Computed values

Crystal & Symmetry & Method & E_f [eV per atom] & measured \\
\hline
ZnO & P42/mnm & DFT-PBE & -1.4 & ZnO (zincite, P63mc): formation enthalpy -348.3 kJ/mol (298 K) \\
B3C6P2N & P1 & PET-OMAD-S (machine-learned potential) & 0.1 & - \\